First-principles data

RPA+ on HSE06's orbitals gives oxygen-vacancy-assisted migration of oxygen-site nitrogen in La₂O₃ (hexagonal, q=-1) (remark: At the highest saddle the closed shell isn't the lowest electronic state; this method missed its lab check) a migration barrier (within the (0 0 1) plane) of 2.06 eV.